First-principles data

At the PBEsol level, NaLi2PBr6 (space group R-3, #148) shows a Debye characteristic temperature from elastic data of 180.8 K. According to CAM-B3LYP, Ba2AgAuO4 (space group C2/m, #12) has a lowest zone-center optical phonon frequency (negative if imaginary) of 49.57 cm-1. At the AM05 level, Ca2HfSnO6 (space group C2/m) (on the lattice of Sr2HfSnO6) shows a calculated E_g of 3.3 eV. According to HSE06, TaMo5 (space group Cmmm, #65) (+1% isotropic strain within the (001) plane) has a volume of 16 Å³ per atom.